Calculated properties

[harmonic transition-state theory on RPBE//rev-vdW-DF2] reaction Mo(PhEt)2* + O* → Mo(PhEt)* + cyclo[C(CH2CH3)(O)CHCHCHCHCH]* on Mo(110), PhEt: ethylbenzene (remark: the path may rise further; only an estimate, as no saddle converged): common logarithm of the rate constant of the forward reaction in s⁻¹ per site, at 200 °C and unit coverages = -2.2, common logarithm of the rate constant of the forward reaction in s⁻¹ per site, at 300 °C and unit coverages = 0.3, common logarithm of the rate constant of the forward reaction in s⁻¹ per site, at 400 °C and unit coverages = 2.1, log10 k_b (s⁻¹ per site, unit coverages) at 300 °C = -5.6